Computed values

Calculations on e + NbF5(OH2) → F + NbF4(OH2)+ + 2e (dissociative ionization, gas phase) with r2SCAN-D4//ωB97X-D3(BJ) (remark: not checked against measurements) yield a thermodynamic energy threshold E_thr at 0 K of 12.69 eV. Calculations on the process e⁻ + NiCl(OH) → NiCl + OH⁻ (dissociative attachment, gas phase) with CCSD(T)//ωB97X-D3(BJ) (remark: not checked against measurements) yield a thermodynamic energy threshold E_thr at 0 K of 2.16 eV. With B2GP-PLYP-D3(BJ)//ωB97X-D3(BJ), we obtain for the polar dissociation of an isolated PO2Br molecule to PO2⁺ and Br⁻ by electron impact (remark: not checked against measurements) a thermodynamic energy threshold E_thr at 0 K of 10.24 eV. With CCSD(T)//ωB97X-D3(BJ), we obtain for the gas-phase dissociative electron attachment e⁻ + InEtCl2 → InCl2 + C2H5⁻ (remark: not checked against measurements) a thermodynamic energy threshold E_thr at 0 K of 2.76 eV. With PBE0-D3(BJ)//ωB97X-D3(BJ), we obtain for the gas-phase dissociative electron attachment e⁻ + InMe(SiMe3) → In(SiMe3) + CH3⁻ (remark: not checked against measurements) a thermodynamic energy threshold E_thr at 0 K of 1.53 eV. Calculations on the dissociative attachment of a free electron to MgI(OH) (gas phase, products Mg(OH)⁻ and I) with PBE0-D3(BJ)//ωB97X-D3(BJ) (remark: not checked against measurements) yield a thermodynamic energy threshold E_thr at 0 K of 2.28 eV. Calculations on the gas-phase dissociative electron attachment e⁻ + SiMe2(iBu) → SiMe(iBu)⁻ + CH3 with r2SCAN-D4//ωB97X-D3(BJ) (remark: not checked against measurements) yield a thermodynamic energy threshold E_thr at 0 K of 2.03 eV. Calculations on the dissociative attachment of a free electron to FeI2(CO) (gas phase, products FeI(CO)⁻ and I) with CCSD(T)//ωB97X-D3(BJ) (remark: not checked against measurements) yield a thermodynamic energy threshold E_thr at 0 K of 0.51 eV. Calculations on e + CHFClI → F + CHClI+ + 2e (dissociative ionization, gas phase) with ωB97M-V//ωB97X-D3(BJ) yield a thermodynamic energy threshold E_thr at 0 K of 12.56 eV. Calculations on the gas-phase ion-pair formation e⁻ + Co(CO)(NO)(PF3) → Co(CO)(PF3)⁺ + NO⁻ + e⁻ with PBE0-D3(BJ)//ωB97X-D3(BJ) (remark: not checked against measurements) yield a thermodynamic energy threshold E_thr at 0 K of 8.47 eV. With ωB97M-V//ωB97X-D3(BJ), we obtain for the dissociative attachment of a free electron to BBr2 (gas phase, products BBr⁻ and Br) (remark: not checked against measurements) a thermodynamic energy threshold E_thr at 0 K of 2.49 eV. Calculations on the gas-phase ion-pair formation e⁻ + Bi(OMe)3 → Bi(OMe)2⁻ + OCH3⁺ (rearranged) + e⁻ with ωB97M-V//ωB97X-D3(BJ) (remark: not checked against measurements) yield a thermodynamic energy threshold E_thr at 0 K of 8.34 eV. Calculations on the gas-phase DEA reaction ZrF4(CO) + e⁻ → ZrF3(CO) + F⁻ with ωB97M-V//ωB97X-D3(BJ) (remark: not checked against measurements) yield a thermodynamic energy threshold E_thr at 0 K of 3.17 eV. With PBE0-D3(BJ)//ωB97X-D3(BJ), we obtain for the gas-phase ion-pair formation e⁻ + SeMe(NCO) → SeMe⁺ + NCO⁻ + e⁻ (remark: not checked against measurements) a thermodynamic energy threshold E_thr at 0 K of 8.03 eV. With ωB97M-V//ωB97X-D3(BJ), we obtain for the gas-phase dissociative electron attachment e⁻ + S(OMe)2 → S(OMe)⁻ + OCH3 (remark: not checked against measurements) a thermodynamic energy threshold E_thr at 0 K of 1.05 eV. Calculations on the gas-phase dissociative ionization e⁻ + TaCl5(AsH3) → TaCl5 + AsH3⁺ + 2 e⁻ with ωB97M-V//ωB97X-D3(BJ) (remark: not checked against measurements) yield a thermodynamic energy threshold E_thr at 0 K of 10.19 eV.